Formula; Symmetry; Method; Remark; Energy of mixing ΔE_mix (reference states: LuScCu2O2Se2 and LuScCu2O2S2, both in space group P4mm) [meV atom⁻¹]
Lu2Sc2Cu4O4Se3S; I4mm; HSE06; doubtful: it includes the strain energy of another functional's geometry; 3.393